Relaxed structures from a DFT study of Sc on Al's site in Al7BN8 (Cm)

They can include metastable forms and reference structures, such as a clean host or a free molecule. Learned potentials proposed many of the starting structures, and made any amorphous part.

A periodic cell (Al41B6N48Sc, charge +1, net moment 1 μB), relaxed in HSE06 with forces of up to 0.11 eV/Å left:
96
Lattice="9.7657 0 0.0055 4.8829 -9.1373 0.0027 -0.0177 0 -10.5579" pbc="T T T"
Al 4.96 -6.088 -10.548
N 12.85 -6.099 -10.535
N 8.019 -3.035 -10.537
Al 9.902 -3.035 -10.535
N 5.452 -7.624 -9.639
Sc 7.512 -7.596 -9.61
N 10.278 -7.587 -9.626
Al 12.233 -7.588 -9.631
Al 2.495 -4.599 -9.634
N 5.469 -4.553 -9.632
N 10.377 -4.582 -9.627
Al 7.324 -4.441 -9.594
N 5.502 -1.567 -9.627
Al 2.483 -1.525 -9.639
Al 7.376 -1.544 -9.63
N 10.367 -1.489 -9.63
Al 4.951 -1.527 -7.851
Al 4.937 -7.613 -7.847
Al 9.865 -7.642 -7.79
N 12.776 -7.497 -7.792
N 3.03 -4.715 -7.793
Al 4.943 -4.593 -7.841
Al 9.839 -4.569 -7.847
N 7.919 -4.476 -7.797
N 7.921 -1.671 -7.79
Al 9.845 -1.54 -7.845
N 3.036 -1.409 -7.793
N 7.951 -7.794 -7.633
N 5.538 -6.104 -6.987
N 10.594 -6.094 -7.001
B 12.215 -6.097 -6.984
Al 2.497 -3.057 -6.981
N 5.712 -3.058 -7.013
N 10.423 -3.057 -6.993
B 7.326 -3.034 -6.979
N 0.825 -0.005 -7.005
N 5.554 -0.03 -6.978
Al 7.388 -0.02 -6.969
Al 7.374 -6.101 -6.931
B 2.46 -0.01 -6.939
N 12.739 -6.104 -5.401
N 7.857 -3.049 -5.412
N 2.971 -0.035 -5.364
Al 4.87 -6.104 -5.271
N 3.136 -3.061 -5.261
Al 5.009 -3.053 -5.257
Al 9.759 -3.051 -5.281
Al 0.132 -0.011 -5.252
Al 4.873 -0.022 -5.266
N 8.02 -6.093 -5.224
Al 9.898 -6.098 -5.244
N 8.023 -0.009 -5.25
N 10.375 -7.653 -4.358
Al 12.258 -7.659 -4.367
N 5.498 -7.597 -4.354
Al 7.376 -7.597 -4.363
N 5.492 -4.601 -4.359
Al 7.365 -4.594 -4.387
Al 2.497 -4.546 -4.376
N 10.381 -4.545 -4.362
Al 2.485 -1.587 -4.361
N 5.501 -1.513 -4.352
Al 7.379 -1.493 -4.363
N 10.37 -1.563 -4.349
Al 4.958 -7.638 -2.584
Al 9.843 -7.612 -2.585
Al 4.951 -4.551 -2.586
Al 9.858 -4.572 -2.592
Al 4.954 -1.545 -2.582
Al 9.839 -1.516 -2.575
N 12.807 -7.756 -2.517
N 7.916 -7.479 -2.51
N 7.925 -4.682 -2.537
N 3.04 -4.443 -2.525
N 3.036 -1.682 -2.527
N 7.922 -1.391 -2.513
B 7.324 -6.063 -1.822
N 5.71 -6.089 -1.746
N 10.448 -6.093 -1.748
Al 12.286 -6.098 -1.724
B 2.46 -3.056 -1.729
N 5.547 -3.05 -1.709
N 10.596 -3.051 -1.733
Al 7.381 -3.03 -1.702
N 0.662 -0.005 -1.714
Al 2.498 -0.033 -1.728
N 5.719 -0.004 -1.748
B 7.341 -0.004 -1.732
N 7.938 -5.862 -0.324
N 12.728 -9.134 -0.118
N 2.979 -3.068 -0.127
Al 14.641 -9.133 0.006
Al 9.89 -6.055 -0.029
Al 4.873 -3.047 -0.001
N 3.183 -0.097 -0.029
Al 5.051 -0.042 0.001

A periodic cell (Al41B6N48Sc, charge +4), relaxed in HSE06 with forces of up to 0.57 eV/Å left:
96
Lattice="9.7657 0 0.0055 4.8829 -9.1373 0.0027 -0.0177 0 -10.5579" pbc="T T T"
Al 9.975 -6.165 -10.503
N 8.012 -3.077 -10.544
N 3.135 -0.076 -10.52
Al 2.523 -1.695 -9.791
N 10.54 -7.678 -9.696
Al 12.383 -7.644 -9.719
Al 2.52 -4.664 -9.654
Al 7.341 -1.55 -9.676
N 5.357 -7.693 -9.593
N 5.528 -4.596 -9.644
N 10.384 -4.595 -9.611
N 5.452 -1.601 -9.643
N 10.429 -1.493 -9.649
N 8.28 -6.096 -9.511
Al 7.343 -4.364 -9.451
Sc 7.103 -8.452 -8.933
N 8.298 -6.721 -8.394
Al 10.198 -7.516 -7.934
Al 4.936 -4.54 -7.867
Al 4.962 -1.485 -7.863
Al 9.791 -1.541 -7.897
Al 4.797 -7.524 -7.814
N 12.709 -7.453 -7.783
N 3.044 -4.689 -7.812
Al 9.837 -4.477 -7.828
N 7.896 -1.563 -7.822
N 2.986 -1.32 -7.78
N 7.911 -4.185 -7.688
N 5.774 -9.132 -7.037
N 10.353 -9.074 -7.02
Al 12.218 -9.123 -6.967
N 5.543 -6.074 -7.017
N 10.608 -5.991 -6.996
B 12.221 -6.03 -6.968
Al 7.333 -5.775 -6.954
Al 2.485 -3.096 -6.966
N 5.679 -3.001 -7.014
N 10.43 -2.981 -6.984
B 7.335 -2.939 -6.957
B 2.297 -0.465 -6.697
N 12.729 -6.08 -5.423
N 7.842 -2.987 -5.386
N 2.937 -0.082 -5.416
N 12.867 -9.129 -5.266
Al 4.857 -6.073 -5.28
N 7.995 -6.101 -5.312
Al 9.874 -6.082 -5.264
N 3.114 -3.051 -5.261
Al 4.992 -3.032 -5.259
Al 9.74 -3.022 -5.268
Al 4.867 -0.007 -5.288
Al 0.071 -0.001 -5.23
Al 7.33 -7.604 -4.459
N 5.471 -7.587 -4.394
N 10.334 -7.636 -4.381
Al 12.225 -7.638 -4.383
N 5.495 -4.588 -4.382
Al 7.367 -4.563 -4.42
Al 2.461 -4.545 -4.387
N 10.342 -4.538 -4.366
N 5.464 -1.487 -4.368
N 10.368 -1.535 -4.358
Al 2.469 -1.629 -4.287
Al 7.343 -1.471 -4.347
Al 4.914 -7.669 -2.619
Al 9.835 -7.616 -2.599
N 7.88 -7.456 -2.584
N 7.885 -4.78 -2.561
Al 9.834 -4.607 -2.59
N 3.012 -4.459 -2.556
Al 4.923 -4.548 -2.616
Al 4.943 -1.552 -2.587
Al 9.821 -1.531 -2.584
N 12.776 -7.765 -2.544
N 3.024 -1.679 -2.487
N 7.904 -1.417 -2.524
B 7.205 -6.118 -2.237
N 5.757 -6.118 -1.806
B 2.449 -3.102 -1.763
N 5.686 -0.017 -1.764
B 7.323 -0.038 -1.754
Al 7.365 -9.134 -1.691
N 10.392 -6.111 -1.702
Al 12.26 -6.113 -1.736
N 5.542 -3.072 -1.74
Al 7.366 -3.073 -1.716
N 10.578 -3.072 -1.746
N 0.656 -0.008 -1.743
N 3.012 -3.174 -0.177
N 7.87 -0.065 -0.185
Al 9.729 -0.052 -0.062
Al 5.063 -6.129 -0.011
N 12.949 -6.115 -0.025
Al 4.911 -3.105 -0.033
Al 9.905 -3.071 -0.001
Al 5.047 -0.042 -0.006

A periodic cell (Al41B6N48Sc, charge -4), relaxed in HSE06 with forces of up to 0.16 eV/Å left:
96
Lattice="9.7657 0 0.0055 4.8829 -9.1373 0.0027 -0.0177 0 -10.5579" pbc="T T T"
Al 14.612 -9.127 -10.546
Al 4.88 -3.061 -10.539
N 7.988 -3.078 -10.483
Al 9.859 -3.027 -10.515
Al 5.005 -0.034 -10.534
Al 12.245 -7.579 -9.696
Al 2.493 -4.595 -9.698
N 5.403 -7.628 -9.634
N 10.33 -7.601 -9.649
Sc 7.48 -7.5 -9.553
N 5.511 -4.558 -9.631
N 10.389 -4.559 -9.645
N 5.485 -1.564 -9.599
Al 7.363 -1.587 -9.586
Al 2.485 -1.487 -9.612
N 10.36 -1.481 -9.61
Al 7.447 -4.662 -9.548
N 12.788 -7.477 -7.856
N 3.056 -4.688 -7.872
Al 4.987 -4.569 -7.851
Al 9.733 -4.599 -7.884
Al 4.947 -7.593 -7.84
Al 9.764 -7.57 -7.84
N 3.018 -1.456 -7.758
Al 4.927 -1.487 -7.824
Al 9.822 -1.54 -7.822
N 7.857 -4.189 -7.668
N 7.908 -1.559 -7.75
N 7.904 -7.941 -7.552
Al 7.459 -6.065 -7.138
B 12.235 -6.082 -7.072
N 10.417 -9.104 -6.978
N 5.57 -6.085 -6.99
N 10.601 -6.073 -7.035
Al 2.488 -3.115 -6.963
N 10.41 -3.075 -6.993
N 5.672 -2.992 -6.978
N 0.791 -0.026 -6.976
Al 12.253 -9.056 -6.941
B 7.338 -2.946 -6.942
B 2.462 -0.055 -6.91
N 12.741 -6.085 -5.621
N 7.862 -2.962 -5.354
Al 9.765 -9.119 -5.253
Al 4.846 -6.084 -5.263
N 8.032 -6.068 -5.317
Al 9.919 -6.079 -5.271
Al 9.768 -3.055 -5.266
N 2.977 -0.077 -5.319
N 12.88 -9.063 -5.197
N 3.11 -3.11 -5.218
Al 4.981 -3.03 -5.24
Al 0.105 0 -5.233
N 5.517 -7.597 -4.371
Al 7.394 -7.575 -4.414
N 10.399 -7.619 -4.353
N 5.507 -4.567 -4.376
Al 7.382 -4.574 -4.425
N 10.406 -4.545 -4.353
Al 12.329 -7.469 -4.26
Al 2.564 -4.701 -4.273
Al 2.479 -1.613 -4.322
N 10.359 -1.554 -4.329
N 5.486 -1.487 -4.33
Al 7.372 -1.435 -4.315
Al 4.873 -7.572 -2.606
Al 9.873 -7.6 -2.572
N 7.946 -7.484 -2.581
N 7.939 -4.664 -2.612
Al 4.869 -4.594 -2.607
Al 9.87 -4.57 -2.579
Al 4.934 -1.553 -2.552
N 3.021 -1.602 -2.5
N 7.911 -1.459 -2.475
Al 9.819 -1.492 -2.548
N 12.758 -7.965 -2.393
N 2.99 -4.215 -2.406
Al 12.338 -6.087 -1.903
N 5.722 -6.079 -1.763
B 7.373 -6.042 -1.804
N 5.534 -9.099 -1.715
Al 7.38 -9.09 -1.714
N 10.465 -6.083 -1.724
N 5.535 -3.075 -1.709
Al 7.38 -3.108 -1.673
B 2.465 -2.974 -1.68
N 10.563 -3.002 -1.7
B 7.341 -0.075 -1.679
N 5.691 -0.041 -1.718
N 7.903 -5.972 -0.384
N 12.891 -6.085 -0.06
N 2.993 -3.008 -0.08
N 7.845 -0.061 -0.074
Al 5.008 -6.079 -0.006
Al 9.755 -6.051 -0.004
N 3.173 -0.07 -0.015

A periodic cell (Al41B6N48Sc, charge +3, net moment 1 μB), relaxed in DD-RSH-CAM with forces of up to 0.18 eV/Å left:
96
Lattice="9.7657 0 0.0055 4.8829 -9.1373 0.0027 -0.0177 0 -10.5579" pbc="T T T"
N 8.007 -3.106 -10.539
Al 9.886 -3.088 -10.55
Al 9.896 -6.153 -10.448
Al 2.506 -1.669 -9.783
N 10.539 -7.668 -9.68
Al 12.377 -7.634 -9.702
Al 2.521 -4.655 -9.653
Al 7.347 -1.572 -9.669
N 10.409 -1.504 -9.659
N 5.327 -7.695 -9.607
N 8.182 -6.174 -9.555
N 5.521 -4.586 -9.646
N 10.415 -4.587 -9.604
N 5.463 -1.594 -9.64
Al 7.357 -4.439 -9.458
Sc 7.155 -8.334 -9.027
N 8.313 -6.768 -8.311
Al 10.116 -7.477 -7.928
Al 4.952 -4.538 -7.866
Al 4.968 -1.47 -7.863
Al 9.797 -1.546 -7.901
Al 4.817 -7.524 -7.821
N 12.74 -7.451 -7.773
N 3.064 -4.68 -7.809
Al 9.835 -4.505 -7.838
N 7.901 -1.556 -7.818
N 2.991 -1.321 -7.789
N 7.906 -4.188 -7.693
N 10.357 -9.055 -7.022
Al 12.219 -9.105 -6.975
N 5.56 -6.07 -7.017
N 10.651 -5.99 -6.979
B 12.229 -6.031 -6.955
Al 7.37 -5.806 -6.981
Al 2.483 -3.102 -6.97
N 5.68 -2.989 -7.012
N 10.428 -2.994 -6.988
B 7.338 -2.945 -6.968
N 0.891 0 -7.044
B 2.301 -0.453 -6.725
N 12.75 -6.078 -5.402
N 7.847 -2.987 -5.384
N 2.94 -0.082 -5.428
N 12.864 -9.126 -5.263
Al 4.87 -6.071 -5.287
N 8.002 -6.095 -5.311
Al 9.886 -6.078 -5.264
N 3.112 -3.053 -5.262
Al 4.991 -3.028 -5.263
Al 9.743 -3.027 -5.272
Al 4.872 0 -5.293
Al 0.071 0 -5.238
Al 7.333 -7.603 -4.473
N 5.475 -7.59 -4.397
N 10.337 -7.631 -4.371
Al 12.23 -7.635 -4.378
N 5.494 -4.582 -4.382
Al 7.364 -4.563 -4.433
Al 2.467 -4.546 -4.38
N 10.347 -4.538 -4.355
N 5.465 -1.484 -4.369
Al 7.345 -1.472 -4.351
N 10.366 -1.536 -4.361
Al 2.466 -1.626 -4.301
Al 4.913 -7.669 -2.62
Al 9.834 -7.608 -2.587
N 7.874 -7.458 -2.597
N 7.879 -4.781 -2.571
Al 9.833 -4.615 -2.579
Al 4.92 -4.546 -2.616
Al 4.943 -1.548 -2.588
Al 9.821 -1.535 -2.584
N 12.775 -7.757 -2.539
N 3.009 -4.463 -2.547
N 3.023 -1.677 -2.508
N 7.904 -1.426 -2.525
B 7.199 -6.119 -2.244
N 5.752 -6.117 -1.814
B 2.448 -3.101 -1.751
N 5.688 -0.016 -1.764
N 10.373 -6.111 -1.666
Al 12.242 -6.113 -1.711
N 5.539 -3.069 -1.739
Al 7.363 -3.081 -1.709
N 10.576 -3.074 -1.743
N 0.651 -0.011 -1.745
Al 2.479 -0.005 -1.706
B 7.319 -0.04 -1.743
N 3.014 -3.152 -0.171
N 7.861 -0.071 -0.179
Al 9.719 -0.055 -0.059
Al 5.058 -6.124 -0.004
N 12.95 -6.11 -0.018
Al 4.909 -3.095 -0.026
N 3.172 -0.102 0.001
Al 5.061 -0.034 0.001

A periodic cell (Al41B6N48Sc, charge +2), relaxed in DD-RSH-CAM:
96
Lattice="9.7657 0 0.0055 4.8829 -9.1373 0.0027 -0.0177 0 -10.5579" pbc="T T T"
N 8.007 -3.117 -10.538
Al 9.889 -3.096 -10.537
Al 9.834 -6.143 -10.409
N 10.548 -7.66 -9.672
Al 12.393 -7.623 -9.688
N 8.092 -6.23 -9.652
Al 2.494 -1.613 -9.743
Al 7.348 -1.587 -9.661
N 10.388 -1.516 -9.661
N 5.244 -7.693 -9.626
Al 2.515 -4.637 -9.643
N 5.52 -4.574 -9.649
N 10.421 -4.586 -9.589
N 5.47 -1.591 -9.632
Al 7.379 -4.492 -9.475
Sc 7.227 -8.036 -9.284
N 8.368 -6.773 -8.235
Al 10.097 -7.457 -7.917
Al 4.968 -4.544 -7.868
Al 9.802 -1.552 -7.897
Al 4.958 -1.466 -7.858
Al 4.848 -7.556 -7.82
N 12.765 -7.453 -7.753
N 3.083 -4.683 -7.803
Al 9.822 -4.539 -7.832
N 7.903 -1.557 -7.813
N 2.992 -1.352 -7.783
N 7.897 -4.188 -7.696
N 10.365 -9.052 -7.018
Al 12.222 -9.1 -6.973
N 5.576 -6.08 -7.02
N 10.695 -5.992 -6.956
Al 7.398 -5.827 -6.994
Al 2.482 -3.111 -6.974
N 5.682 -2.987 -7.009
N 10.423 -3.014 -6.986
B 7.334 -2.948 -6.976
N 0.871 -0.019 -7.029
B 12.248 -6.041 -6.942
B 2.299 -0.439 -6.768
N 12.769 -6.082 -5.379
N 7.849 -2.99 -5.379
N 2.939 -0.081 -5.445
Al 9.754 -9.135 -5.294
N 12.863 -9.13 -5.254
Al 4.883 -6.077 -5.291
N 8.01 -6.091 -5.301
Al 9.896 -6.08 -5.261
N 3.111 -3.061 -5.26
Al 4.989 -3.031 -5.266
Al 9.745 -3.035 -5.273
Al 0.073 -0.008 -5.241
Al 7.336 -7.606 -4.485
N 5.478 -7.597 -4.392
N 10.34 -7.633 -4.361
Al 12.234 -7.637 -4.369
N 5.494 -4.582 -4.379
Al 7.365 -4.565 -4.434
Al 2.471 -4.549 -4.37
N 5.463 -1.486 -4.369
Al 7.344 -1.477 -4.35
N 10.363 -1.543 -4.356
N 10.351 -4.542 -4.343
Al 2.465 -1.624 -4.322
Al 4.912 -7.671 -2.615
Al 9.83 -7.606 -2.577
N 7.868 -7.463 -2.606
N 7.873 -4.783 -2.569
Al 9.828 -4.619 -2.569
Al 4.917 -4.547 -2.611
Al 4.939 -1.549 -2.587
Al 9.821 -1.543 -2.579
N 12.774 -7.753 -2.529
N 3.006 -4.464 -2.534
N 3.022 -1.684 -2.529
N 7.904 -1.434 -2.524
B 7.195 -6.123 -2.245
N 5.747 -6.119 -1.815
N 5.694 -0.019 -1.769
Al 12.223 -6.111 -1.693
B 2.446 -3.098 -1.736
N 5.533 -3.068 -1.734
Al 7.359 -3.085 -1.701
N 10.573 -3.077 -1.737
N 0.65 -0.016 -1.741
Al 2.482 -0.025 -1.729
B 7.315 -0.044 -1.734
N 10.355 -6.111 -1.646
N 3.001 -3.119 -0.155
N 7.848 -0.078 -0.182
N 3.205 -0.128 -0.052
Al 9.704 -0.069 -0.052
Al 5.039 -6.107 0
N 12.938 -6.089 -0.014
Al 4.898 -3.083 -0.015
Al 5.082 -0.03 0.003

A periodic cell (Al41B6N48Sc, charge +1, net moment 1 μB), relaxed in DD-RSH-CAM with forces of up to 0.16 eV/Å left:
96
Lattice="9.7657 0 0.0055 4.8829 -9.1373 0.0027 -0.0177 0 -10.5579" pbc="T T T"
Al 5.048 -0.033 -10.552
Al 5.048 -6.127 -10.544
N 8.006 -3.112 -10.543
Al 9.889 -3.099 -10.529
Al 9.823 -6.143 -10.418
N 10.549 -7.662 -9.682
Al 12.393 -7.626 -9.688
N 8.079 -6.207 -9.716
Al 2.493 -1.62 -9.726
Al 7.353 -1.585 -9.662
N 10.378 -1.529 -9.651
N 5.283 -7.697 -9.606
Al 2.519 -4.643 -9.637
N 5.512 -4.572 -9.649
N 10.425 -4.594 -9.591
N 5.48 -1.593 -9.643
Al 7.372 -4.488 -9.486
Sc 7.281 -8.061 -9.127
N 8.433 -6.649 -8.293
Al 10.1 -7.455 -7.923
Al 4.964 -4.551 -7.864
Al 9.796 -1.56 -7.875
Al 4.931 -1.473 -7.873
Al 4.84 -7.585 -7.811
N 12.755 -7.46 -7.755
N 3.08 -4.701 -7.792
Al 9.798 -4.571 -7.836
N 7.886 -1.566 -7.813
N 2.992 -1.42 -7.825
N 7.874 -4.179 -7.701
N 10.356 -9.059 -7.025
Al 12.215 -9.109 -6.971
N 5.579 -6.093 -7.024
Al 7.402 -5.834 -7.004
Al 2.475 -3.092 -6.989
N 5.67 -2.987 -7.01
N 10.408 -3.042 -6.988
B 7.319 -2.942 -6.989
N 0.781 -0.033 -7.022
N 10.7 -6.002 -6.946
B 12.251 -6.041 -6.944
B 2.344 -0.266 -6.873
N 12.775 -6.084 -5.374
N 7.844 -2.989 -5.377
N 2.942 -0.072 -5.414
Al 9.735 -9.13 -5.298
Al 4.888 -6.087 -5.293
N 8.013 -6.088 -5.306
Al 9.899 -6.082 -5.258
N 3.104 -3.058 -5.262
Al 4.978 -3.029 -5.269
Al 9.743 -3.038 -5.277
Al 0.07 -0.024 -5.255
N 12.851 -9.131 -5.247
Al 7.343 -7.615 -4.49
N 5.479 -7.605 -4.391
N 10.346 -7.632 -4.358
Al 12.237 -7.637 -4.366
N 5.493 -4.585 -4.382
Al 7.364 -4.564 -4.44
Al 2.473 -4.545 -4.374
N 10.356 -1.551 -4.35
N 5.459 -1.485 -4.369
N 10.352 -4.544 -4.34
Al 2.463 -1.599 -4.34
Al 7.34 -1.477 -4.349
Al 4.918 -7.676 -2.615
Al 9.833 -7.606 -2.577
N 7.873 -7.458 -2.6
N 7.876 -4.78 -2.572
Al 4.918 -4.552 -2.613
Al 9.833 -4.618 -2.568
Al 4.932 -1.549 -2.59
Al 9.826 -1.542 -2.576
N 12.779 -7.755 -2.525
N 3.01 -4.467 -2.538
N 3.016 -1.684 -2.523
N 7.905 -1.433 -2.522
B 7.2 -6.125 -2.242
N 5.751 -6.119 -1.816
N 5.693 -0.02 -1.765
N 10.366 -6.111 -1.651
Al 12.234 -6.111 -1.69
B 2.449 -3.092 -1.732
N 5.532 -3.07 -1.739
Al 7.359 -3.083 -1.703
N 10.571 -3.079 -1.733
N 0.653 -0.016 -1.735
Al 2.485 -0.016 -1.702
B 7.323 -0.044 -1.725
N 2.999 -3.122 -0.158
N 7.865 -0.075 -0.179
N 12.953 -6.095 -0.011
Al 4.895 -3.083 -0.017
N 3.194 -0.12 -0.022
Al 9.734 -0.061 -0.03

A periodic cell (Al41B6N48Sc), relaxed in DD-RSH-CAM with forces of up to 0.11 eV/Å left:
96
Lattice="9.7657 0 0.0055 4.8829 -9.1373 0.0027 -0.0177 0 -10.5579" pbc="T T T"
Al 4.971 -6.087 -10.541
N 12.858 -6.094 -10.537
N 8.015 -3.021 -10.539
Al 9.89 -3.041 -10.536
Al 7.367 -4.505 -9.661
Al 2.492 -1.536 -9.658
N 5.392 -7.641 -9.633
Sc 7.452 -7.643 -9.627
N 10.299 -7.587 -9.629
Al 12.232 -7.581 -9.64
Al 2.482 -4.608 -9.645
N 10.373 -4.585 -9.631
N 5.483 -4.549 -9.638
N 5.503 -1.564 -9.629
Al 7.373 -1.555 -9.638
N 10.375 -1.493 -9.635
Al 4.957 -4.587 -7.857
Al 9.836 -4.561 -7.856
Al 4.955 -1.52 -7.856
Al 9.851 -1.533 -7.851
Al 4.922 -7.605 -7.844
Al 9.86 -7.636 -7.804
N 12.769 -7.49 -7.786
N 3.036 -4.707 -7.801
N 7.917 -4.458 -7.804
N 7.928 -1.654 -7.797
N 3.04 -1.407 -7.802
N 7.962 -7.771 -7.622
N 5.707 -9.133 -7.001
N 5.54 -6.098 -6.991
N 10.592 -6.086 -7.001
B 12.212 -6.094 -6.986
Al 2.5 -3.054 -6.987
N 5.711 -3.053 -7.015
N 10.427 -3.05 -6.995
B 7.335 -3.045 -6.994
N 5.553 -0.024 -6.979
Al 7.384 -0.015 -6.969
B 7.35 -9.12 -6.937
Al 7.381 -6.092 -6.937
N 12.746 -6.098 -5.399
N 7.862 -3.046 -5.413
N 2.975 -0.026 -5.359
Al 4.878 -6.096 -5.274
N 3.136 -3.057 -5.267
Al 5.012 -3.049 -5.261
Al 9.761 -3.05 -5.283
Al 0.134 -0.003 -5.25
Al 4.875 -0.012 -5.268
N 8.022 -0.002 -5.25
N 8.017 -6.081 -5.223
Al 9.893 -6.091 -5.245
Al 12.261 -7.652 -4.364
N 5.499 -7.59 -4.354
Al 7.38 -7.583 -4.352
N 10.379 -7.644 -4.359
N 5.49 -4.594 -4.36
Al 7.369 -4.589 -4.369
Al 2.498 -4.542 -4.375
N 10.385 -4.541 -4.361
Al 2.487 -1.582 -4.368
N 10.372 -1.558 -4.354
N 5.502 -1.508 -4.356
Al 7.38 -1.492 -4.368
Al 4.969 -7.624 -2.576
Al 9.841 -7.606 -2.58
Al 4.96 -4.553 -2.581
Al 9.841 -4.575 -2.589
Al 4.957 -1.543 -2.583
Al 9.843 -1.514 -2.576
N 12.812 -7.745 -2.518
N 7.926 -7.491 -2.515
N 7.922 -4.664 -2.549
N 3.043 -4.447 -2.529
N 3.037 -1.685 -2.542
N 7.926 -1.389 -2.522
N 5.722 -0.003 -1.753
N 5.708 -6.08 -1.736
N 10.438 -6.089 -1.736
Al 12.272 -6.094 -1.712
B 7.353 -6.039 -1.729
B 2.461 -3.061 -1.731
N 5.55 -3.044 -1.713
Al 7.389 -3.033 -1.703
N 10.597 -3.05 -1.734
N 0.667 -0.003 -1.716
Al 2.508 -0.034 -1.737
B 7.341 -0.002 -1.732
N 7.902 -5.972 -0.219
N 2.988 -3.079 -0.131
N 3.198 -0.13 -0.054
N 7.842 0 -0.124
Al 9.786 -6.055 -0.028
Al 4.885 -3.051 -0.001
Al 5.054 -0.035 0.001
Al 9.743 -0.006 -0.002

A periodic cell (Al41B6N48Sc, charge -1, net moment 1 μB), relaxed in DD-RSH-CAM with forces of up to 0.17 eV/Å left:
96
Lattice="9.7657 0 0.0055 4.8829 -9.1373 0.0027 -0.0177 0 -10.5579" pbc="T T T"
Al 4.878 -3.057 -10.552
Al 5.031 -0.034 -10.552
Al 4.984 -6.088 -10.544
N 12.865 -6.094 -10.534
N 8.01 -3.045 -10.527
Al 9.884 -3.043 -10.531
Al 2.499 -1.52 -9.655
N 5.4 -7.639 -9.632
Sc 7.479 -7.566 -9.582
N 10.318 -7.599 -9.633
Al 12.239 -7.585 -9.637
Al 2.484 -4.607 -9.641
N 5.496 -4.554 -9.638
Al 7.403 -4.575 -9.626
N 10.377 -4.579 -9.631
N 5.505 -1.565 -9.628
Al 7.377 -1.565 -9.633
N 10.378 -1.495 -9.635
Al 4.974 -4.583 -7.857
Al 9.799 -4.574 -7.861
Al 4.95 -1.514 -7.854
Al 4.937 -7.608 -7.843
Al 9.82 -7.621 -7.814
N 12.78 -7.482 -7.781
N 3.044 -4.714 -7.797
N 7.927 -1.617 -7.796
Al 9.845 -1.539 -7.849
N 3.039 -1.441 -7.8
N 7.895 -4.328 -7.741
N 7.94 -7.871 -7.569
Al 12.262 -9.134 -6.967
N 5.557 -6.098 -7
Al 7.419 -6.093 -7.035
N 10.599 -6.087 -6.999
B 12.218 -6.095 -6.991
Al 2.496 -3.07 -6.987
N 10.423 -3.061 -6.995
N 5.699 -3.034 -7.006
B 7.34 -3.02 -6.987
N 0.813 -0.016 -6.993
N 5.548 -0.011 -6.981
B 2.466 -0.015 -6.925
N 12.755 -6.099 -5.395
N 7.859 -3.018 -5.392
Al 4.891 -6.096 -5.287
N 8.013 -6.08 -5.27
Al 9.886 -6.092 -5.255
N 3.127 -3.063 -5.258
Al 9.756 -3.051 -5.283
Al 5.004 -3.042 -5.262
N 2.972 -0.055 -5.336
Al 4.869 -0.011 -5.271
N 12.897 -9.136 -5.24
Al 0.125 -0.011 -5.249
N 5.498 -7.594 -4.364
Al 7.382 -7.586 -4.386
N 10.379 -7.641 -4.36
Al 12.26 -7.646 -4.361
N 5.489 -4.59 -4.37
Al 7.37 -4.585 -4.404
Al 2.497 -4.549 -4.372
N 10.386 -4.546 -4.361
Al 2.482 -1.591 -4.35
Al 7.375 -1.486 -4.354
N 10.367 -1.562 -4.345
N 5.495 -1.504 -4.349
Al 4.97 -7.624 -2.585
Al 9.837 -7.603 -2.581
N 7.925 -7.5 -2.555
N 7.919 -4.655 -2.591
Al 4.959 -4.553 -2.59
Al 9.836 -4.581 -2.589
Al 4.954 -1.543 -2.575
Al 9.841 -1.516 -2.568
N 12.813 -7.745 -2.517
N 3.042 -4.448 -2.527
N 3.035 -1.687 -2.527
N 7.925 -1.39 -2.509
N 5.697 -6.081 -1.757
B 7.354 -6.036 -1.769
N 5.722 -0.003 -1.75
N 10.436 -6.091 -1.726
Al 12.269 -6.095 -1.705
B 2.463 -3.059 -1.722
Al 7.392 -3.05 -1.697
N 10.594 -3.053 -1.73
N 5.551 -3.048 -1.714
N 0.668 -0.001 -1.717
Al 2.513 -0.018 -1.727
B 7.343 -0.007 -1.724
N 7.891 -5.967 -0.323
N 2.994 -3.077 -0.129
N 7.852 -0.005 -0.125
Al 9.757 -6.058 -0.006
N 3.199 -0.104 -0.043
Al 9.756 -0.001 0.004
